amorphous multicomponent oxide with In, Ga and Zn cations in a mole ratio of 3:2:1, O atom (bonded to 2 In and 1 Ga; 2.47 Å from the defect) at an O vacancy (charge +2; the missing O was bonded to 3 In and 1 Ga; nearest metals In at 2.1 Å, In at 2.5 Å, In at 2.5 Å, Ga at 2.8 Å and Ga at 3.7 Å) | r2SCAN (remark: such values missed their lab check; a learned potential made the glass) | electric quadrupole coupling constant C_Q of the O-17 nucleus: 5.84 MHz | EFG tensor asymmetry: 0.36
clean Si0.75Ge0.25(001)-2×1, strained to the lattice of Si (−1.0%), reaction SiH3CH3(g) → SiH2CH3* + H* (dissociative adsorption; SiH2CH3 goes to the Ge atom and H to the Si atom) at the two atoms of one dimer (bare Si and bare Ge), 2.36 nm² cell | RPBE//r2SCAN+rVV10 (remark: not checked against measurements; one random arrangement of the alloy) | adsorption energy of the reactant before it reacts (negative values mean binding): 0.07 eV | reaction energy with the separated reactants as the zero of energy, to the product: -1.20 eV
m-HfO2, interstitial N, spin-polarized, total moment 0 μB at charge state +1 and 1 μB at charge state 0, not the lowest-energy structure but a metastable one at charge state 0 | HSE06 (remark: depends on the cell's size; the host also self-traps holes; such values missed their lab check) | emission bandwidth at 0 K for hole capture by a center of charge 0: 0.54 eV
SiH3 adlayer on the Si-terminated WSi2(112) surface (tetragonal phase), in-plane cell area 1.24 nm² | r2SCAN+rVV10//rev-vdW-DF2 (remark: not checked against measurements) | adlayer formation energy per adsorbate at 7.2/nm², with gaseous SiH4 and H2 as reference states: -0.52 eV | adlayer formation energy per adsorbate at 9.6/nm², with gaseous SiH4 and H2 as reference states: -0.25 eV
clean (111) facet of Cu, reaction Ru(tmm)(CO)3 → Ru(tmm)(CO)2* + CO* (Ru(tmm)(CO)3 = tricarbonyl(trimethylenemethane)ruthenium) at a full inhibitor layer of 2,2,6,6-tetramethyl-3,5-heptanedione (enol) (bound by Hthd → C11H19O2* + ½ H2; 1.3 per nm²), 1.48 nm² periodic slab, gas held at 10 Pa | transition-state theory on optB88-vdW//r2SCAN+rVV10 (remark: not checked against measurements; from a constrained structure, not a true saddle; the inhibitors move aside, over an unknown barrier; the top may be a constrained point on the way into the layer; with estimated vibrations) | log10(k/s⁻¹) from the adsorbed state at 250 °C: 7.1
HfN (space group Fm-3m, #225), vacancy-mediated Ni diffusion, N-site species + V_N pair, chemical-potential range cut off by elemental precipitation or spontaneous vacancies, stability against other compounds not imposed | PBEsol on r2SCAN geometries (remark: the same calculation in r2SCAN missed its lab check; diffusion in real samples may be far faster) | activation energy of diffusion with equilibrium vacancies, Hf-rich: 2.96 eV | activation energy of diffusion with equilibrium vacancies, N-rich: 4.85 eV
TiAl (space group P4/mmm, #123), C diffusing interstitially, highest-energy TS for 3D migration, C coordination: 3 Al + 3 Ti | r2SCAN (remark: run without spin, though r2SCAN would give the crystal moments) | minimum C-Al distance: 1.89 Å | minimum C-Ti distance: 1.89 Å | C offset from the nearest ideal Ti position: 1.40 Å | site-to-site distance d for the C jump: 2.84 Å
the gas-phase dissociative electron attachment e⁻ + VOCl2 → VCl2 + O⁻ | PBE0-D3(BJ)//ωB97X-D3(BJ) (remark: not checked against measurements) | Eth (thermochemical, 0 K): 4.14 eV
an adlayer of AlCl on Rh(211), 1.07 nm² cell | rev-vdW-DF2 | electron work function at a surface coverage of 7.5 nm⁻²: 5.27 eV | mean Bader charge per adsorbate at 7.5 per nm²: 1.13 e | electron work function at a surface coverage of 9.4 nm⁻²: 5.13 eV | mean Bader charge per adsorbate at 9.4 per nm²: 1.13 e | electron work function at a surface coverage of 11.2 nm⁻²: 5.81 eV | mean Bader charge per adsorbate at 11.2 per nm²: 1.16 e
adsorbed CO on Si-terminated IrSi(011), with lattice axes ordered b < a < c, in-plane cell area 1.57 nm² | r2SCAN+rVV10//rev-vdW-DF2 (remark: not checked against measurements) | average binding energy per adsorbate at 0.6 per nm², with negative meaning bound: -1.62 eV | average binding energy per adsorbate at 2.5 per nm², with negative meaning bound: -1.57 eV | average binding energy per adsorbate at 5.1 per nm², with negative meaning bound: -1.56 eV | average binding energy per adsorbate at 10.2 per nm², with negative meaning bound: -1.21 eV | average binding energy per adsorbate at 12.7 per nm², with negative meaning bound: -0.94 eV
α-cristobalite SiO2(101) surface with 4.9 single silanol groups per nm², N atom (in C2H8NOSi; bonded to 2 C and Si) of the adsorbed product of the step O-SiH(NMe2)2* + H2O → O-SiH(NMe2)(OH)* + HNMe2 (earlier: SiH(NMe2)3 binds at O-H and loses NMe2 as HNMe2), surface coverage 0.61 nm⁻² | PBEsol ΔSCF on r2SCAN+rVV10 geometries (remark: its lab check passed, but had no case like this; the product may have lower forms) | EB(N 1s) (adsorbate-free surface E_vac = 0, calibrated to one experimental line): 404.35 eV
vacancy-compensated Be-doped Pca2₁ HfO2, Be on 6.25% of cation sites and vacancies on 3.12% of O sites, no applied stress, one quasirandom Hf30Be2O62 supercell, single-domain homogeneous reversal by way of the T phase (P4_2/nmc) | HSE06 on r2SCAN+rVV10 geometries (remark: not checked against measurements; the tetragonal structure is distorted) | energy barrier for polarization reversal: 53.5 meV per formula unit